The point defect Pd_Al in AlN (total spin moment of 1 μB in the -2 charge state and 0 μB in the -3 charge state) was studied in HISS (remark: such values missed their lab check), where its ΔE_rel at q = -2, initial geometry q = -3 equals 0.93 eV, its dimensionless Huang–Rhys coupling constant S for the defect relaxing in charge state -2 from its charge -3 geometry equals 37, its ħω_eff, charge state q = -2, along the -2/-3 configuration coordinate equals 21 meV, its ΔE_rel at q = -3, initial geometry q = -2 equals 0.88 eV, its dimensionless Huang–Rhys coupling constant S for the defect relaxing in charge state -3 from its charge -2 geometry equals 32 and its ħω_eff, charge state q = -3, along the -2/-3 configuration coordinate equals 22 meV.
Within DFT (r2SCAN), As grain-boundary diffusion in fcc Rh along the Σ5 (310)[001] symmetric tilt boundary (remark: this method missed its lab check) is found to have an As_Rh–V_Rh pair migration barrier along [001] of 1.21 eV and an As_Rh–V_Rh pair migration barrier along [1-30] of 1.16 eV.
H_i defect in amorphous In-Ga-Zn oxide, cation ratio In:Ga:Zn = 1:1:4 (156-atom supercell, sample 3, EF at the CBM, referenced to ½H2) was studied in DD-PBE0 (remark: a learned potential made the glass; not checked against measurements), where its lowest formation energy over all sites for a hydroxyl next to two trapped electrons at charge -1 equals 0.08 eV.
Within rev-vdW-DF2, the reaction CH3C(CH3)C(CH3)CH3* → CH3C(CH2)C(CH3)CH3* + H* on Al/Ru-terminated RuAl(110) is found to have a C-H bond length in the transition state (breaking bond) of 1.34 Å, a magnitude of the imaginary frequency at the transition state in the rigid-slab approximation of 235 1/cm, a net adsorbate charge at the transition state from Bader analysis of -0.33 e and a ZPE correction to the forward barrier of -0.08 eV.
An O atom (neighbours Ga at 1.86 Å (which has 5 O), Zn at 1.96 Å (4 O), Zn at 2.00 Å (3 O); 3.05 Å from the defect) at interstitial H (charge -1; as H on metal; nearest metals Zn at 1.7 Å, Zn at 1.8 Å, Zn at 2.7 Å, Zn at 3.0 Å and Zn at 3.3 Å) in gallium zinc oxide (amorphous, 1 Ga per 2 Zn) was studied in DFT (r2SCAN) (remark: such values missed their lab check; a learned potential made the glass; usually not the lowest form at this charge; includes a lasting rearrangement of the glass), where its ¹⁷O quadrupolar coupling constant C_Q equals -4.18 MHz and its electric field gradient asymmetry parameter equals 0.89.
An O atom (of a hydroxyl; neighbours Ga at 1.87 Å (which has 4 O), Ga at 2.19 Å (5 O); H at 0.972 Å; 0.97 Å from the defect) at interstitial H (charge +1; as a hydroxyl; nearest metals Ga at 2.3 Å, Ga at 2.8 Å, Ga at 2.9 Å, Zn at 2.9 Å and Ga at 3.1 Å) in gallium zinc oxide (amorphous, 5 Ga per 1 Zn) (spectrum broadened by 1 eV, photon energies calibrated using the experimental ZnO peak) was studied in LAK with a full core hole on r2SCAN geometries (remark: not checked against measurements; a learned potential made the glass), where its σ_peak (O K-edge absorption, 1st of 2 peaks) equals 1.43 Mb and its O K-edge absorption cross section at the 2nd of 2 peaks equals 0.88 Mb.
Within r2SCAN on r2SCAN+rVV10 geometries, a C atom (bonded to 3 H and C; one of 8 alike) of intact adsorbed Ta(NtBu)(NEt2)3 on bare Mo(110) (coverage 0.65 per nm²) is found to have a Bader atomic charge q(C) in the electronic ground state of 0.06 e and a max–min spread in initial-state C 1s chemical shifts among like atoms of 0.60 eV.
Ga_As near the Al2O3/As-terminated GaAs(001) interface (6.5 Å into the GaAs from interface 2, the lower As-terminated (001) face of GaAs against Al2O3, at a site bonded to 4 Ga) was studied in hybrid DFT (HSE06) (remark: one site in one model), where its net spin magnetic moment in charge state +1 equals 1 Bohr magnetons, its nearest-neighbour distance of the Ga atom (Ga–Ga), q = +1 equals 2.417 Å, its intrinsic atomic orbital (IAO) partial charge of Ga in charge state +1 equals -0.03 e and its largest atomic Hirshfeld spin population, on Ga, charge state +1 equals 0.21 Bohr magnetons.
Within optB88-vdW on rev-vdW-DF2 geometries, an ordered monolayer of the phosphonic acid C8H19O3P (R-PO(OH)2 → RPO3H* + ½ H2, R = octyl) on clean rhenium (0001) surface (4.36 molecules per square nanometre, with 2 in the computational cell) (remark: this kind of calculation missed its lab check; such changes were mostly too negative; noisy by about 0.05 eV) is found to have a work function shift relative to the uncoated surface of -2.53 eV.
Within r2SCAN+rVV10//rev-vdW-DF2, Zn(C2H5)2(a) → Zn(C2H5)(a) + C2H5(a) on oxygen-precovered ruthenium (0001) at 9.8 O nm⁻² (A = 1.02 nm²) (remark: the same calculation in rev-vdW-DF2 missed its lab check on clean surfaces' barriers; the clean surface's value is doubtful; it binds differently on the clean surface) is found to have a TS energy shift, covered minus clean surface, gas-referenced of 0.09 eV.
An O atom (bonded to 1 In and 3 Zn at 1.90 to 2.22 Å) in amorphous In-Zn oxide (In:Zn = 1:2) (defect-free, quenched sample 5) was studied in r2SCAN with semicore states (remark: such values missed their lab check; a learned potential made the glass), where its ¹⁷O quadrupolar coupling constant C_Q equals 1.68 MHz.
Hf on Ge's site next to Si on Ge's site in α-quartz GeO2 in P3121 (charge +1, spin 1/2, about C1 symmetry, nucleus: O with 1 Ge at 1.74 Å and 1 Hf at 1.91 Å, 3.1 Å from the atom with the most spin) was studied in r2SCAN on HSE06 geometries (remark: HSE06, which gave the structure, may spread the hole too far), where its ¹⁷O quadrupole coupling constant equals -4.22 MHz and its ∫(ρ↑ − ρ↓) dV over the atom's Voronoi cell equals 0.072 electrons.
A Hf atom (bonded to 6 O at 1.96 to 2.30 Å; 1.9 Å from the defect's centre; 2.2 Å into the amorphous HfO2 from the interface) at an O vacancy (charge +2; 1.1 Å into the amorphous HfO2 from the interface) in a stack of amorphous HfO2 on single-layer WS2 was studied in PBEsol ΔSCF on HSE06+D3(BJ) geometries (remark: atoms' shifts narrowly missed their lab check; one small model of the interface; atoms move off their sites; the defect has rebonded away from its first site; the frozen core made Hf's shifts 21% too large in test molecules), where its Hf 4f core-electron binding energy shift (ΔCEBE), zeroed at the interior average of the amorphous HfO2 film without the defect equals 0.68 eV, its initial-state term of the Hf 4f XPS chemical shift, measured from the mean peak position within the amorphous HfO2 layer of the model without the defect equals 0.71 eV and its final-state contribution to the Hf 4f core-level shift relative to the mean line inside defect-free amorphous HfO2 equals -0.03 eV.
B_Si-Al_Si in beta-SiC (ground-state structure at each charge state q) was studied in DFT (r2SCAN) (remark: the pair may not be bound; not checked against measurements), where its P_min (q = -2, EF at VBM), lowest principal value of the elastic dipole tensor Pij (P > 0 for expansion) equals -3.6 eV, its second-largest principal value of the elastic dipole tensor Pij at q = -2 with the Fermi level at the valence band edge (positive sign for expansion) equals -3.0 eV and its P_max(q = -2, EF = E_VBM), largest eigenvalue of the elastic dipole tensor (positive = expansion) equals -2.4 eV.
Within r2SCAN + harmonic transition-state theory, near-interface O vacancy in HfO2/Si(001) (2.7 Å into the amorphous HfO2 from interface 1, the upper (001) face of Si against HfO2, total charge +2, reaction: H in the O vacancy + H on a nearby anion → the vacancy + H2) (remark: one path at one site in one model; only H's modes are counted; no tunnelling; not checked against measurements) is found to have a forward kinetic isotope effect, kH/kD, at 125 °C of 2.4, a forward kinetic isotope effect, kH/kD, at 400 °C of 2.0, a kinetic isotope effect on the reverse rate constant, kH/kD, at 125 °C of 1.9 and a kinetic isotope effect on the reverse rate constant, kH/kD, at 400 °C of 1.9.
Within DFT (r2SCAN), Zr on Ga's site next to interstitial H in β-Ga2O3 in C2/m (charge 0, at a 6-fold site of Ga, Cs symmetry, local vibrational mode: the 3rd highest of 3) is found to have a mode frequency (harmonic) of 1160 1/cm, an ω_harm (80-site cell, 1 k-point) of 1159 1/cm and a wavenumber ν̃ in the harmonic approximation for ²H on the defect's H site of 847 1/cm.
Within RPBE on r2SCAN geometries, an Ta atom dissolved interstitially in amorphous Ni60Nb40 (optimized from starting points in the largest free-volume pockets, avg. over sites) (remark: the same calculation in r2SCAN missed its lab check; a learned potential made the glass; single hops understate the barrier to diffusion) is found to have a lowest single-hop migration barrier of 1.50 eV.
The reaction O-H* + SbBr3 → O-SbBr2* + HBr (first ligand exchange) on silanol-terminated SiO2(101) in the α-cristobalite structure, αOH = 4.9 OH/nm² (single silanols only) (surface supercell of 1.63 nm²) was studied in rev-vdW-DF2//r2SCAN+rVV10 (remark: not checked against measurements), where its E_ads of the unreacted molecule (negative = bound) equals -0.62 eV, its E_rxn (separated products vs. separated reactants) equals 0.40 eV, its best-site reaction energy including product desorption, from separated reactants to separated products (best of the sites found) equals 0.20 eV, its energy of the adsorbed products relative to the separated reactants, before desorption equals -0.13 eV and its energy cost of desorbing the gaseous product from the surface equals 0.53 eV.
Within hybrid DFT (HSE06), S_O-Nb_Hf in monoclinic HfO2 (ground-state structure at each charge state q) (remark: not checked against measurements) is found to have a change in defect formation energy at -1.5% volumetric strain under hydrostatic deformation, charge state +1, Fermi level at the VBM of -6 meV, a change in defect formation energy at +1.5% volumetric strain under hydrostatic deformation, charge state +1, Fermi level at the VBM of -35 meV, a formation enthalpy change of the defect in charge state +1 with -2% equibiaxial strain in the (001) plane, Fermi energy at the valence-band edge of 338 meV, a formation enthalpy change of the defect in charge state +1 with +2% equibiaxial strain in the (001) plane, Fermi energy at the valence-band edge of -371 meV, a ΔE^f (q = +1, EF = Ev, σ ∥ [100], ε = -1%) of -45 meV and a ΔE^f (q = +1, EF = Ev, σ ∥ [100], ε = +1%) of 35 meV.
Within r2SCAN on HSE06 geometries, Ag on Ti's site in tetragonal SrTiO3 in I4/mcm (charge 0, spin 1/2, about C1 symmetry, nucleus: O with 1 Ti at 1.96 Å, 1 Ag at 1.99 Å and 3 Sr at 2.62 to 2.82 Å, 1.99 Å from the atom with the most spin) (remark: this charge is never the stable one; some of the distortion may be the host's own) is found to have a ¹⁷O quadrupole coupling constant of -7.50 MHz and a ∫(ρ↑ − ρ↓) dV over the atom's Voronoi cell of 0.032 electrons.
Within transition-state theory on rev-vdW-DF2//r2SCAN+rVV10, the reaction N-H* + SiH3(NiPr2) → N-SiH3* + HNiPr2 (first ligand exchange) on GaN(10-10) surface with one NH2 bonded to each topmost Ga atom and one H to each topmost N atom (simulation cell of area 0.99 nm²) (remark: r2SCAN+rVV10 missed its lab check on barriers; a higher saddle may lie on the way) is found to have a log10 of the first-order rate constant in s⁻¹ for barrier crossing from the adsorbed state at 100 °C of -0.2, a log10 of the first-order rate constant in s⁻¹ for barrier crossing from the adsorbed state at 200 °C of 2.3, a log10 of the first-order rate constant in s⁻¹ for barrier crossing from the adsorbed state at 300 °C of 3.8 and a log10 of the first-order rate constant in s⁻¹ for barrier crossing from the adsorbed state at 400 °C of 4.9.
The reaction Hf* + 4 F* + 2 C2H6(g) → Hf vacancy + HfF2(C2H5)2(g) + 2 HF(g) at a top Hf atom (originally bonded to 6 F) on (-111) HfF4 surface (cell area 1.78 nm²) was studied in rev-vdW-DF2//r2SCAN+rVV10 (remark: r2SCAN+rVV10 missed its lab check on which materials etch), where its net reaction energy per atom removed equals 7.06 eV.
anatase TiO2 co-doped with 1 Sc on Ti and 1 Cl on O sites per 16 formula units (lowest-energy arrangement found, stress-free, space group Pm, axes of the ideal anatase cell with a ≤ b, single domain at 0 K, clamped strain) was studied in DFT-PBEsol (remark: the same calculation in r2SCAN+rVV10 missed its lab check; the cell is polar, so this may be a frozen ferroelectric's response), where its effective dielectric constant along the b axis over a ±1 MV/cm field range equals 74.1, its induced polarisation along the b axis at 1 MV/cm equals 6.47 μC cm⁻² and its energy stored per unit volume in a 1 MV/cm field parallel to b equals 3.14 J/cm³.
Within optB88-vdW//rev-vdW-DF2, SiHCl3 adsorbed on the Co/Si-terminated (100) surface of CoSi at an acetylacetonate precoverage of 2.6 nm⁻² (1.56 nm² cell, acac: acetylacetonate) (remark: the same calculation in rev-vdW-DF2 missed its lab check on clean surfaces; a pose with a barely broken bond is lower; an adsorbed state may be short-lived; it may split as it lands; the clean surface's cell may differ in width; it binds differently on the clean surface) is found to have an E_ads − E_ads(clean surface), positive if weaker of 0.49 eV.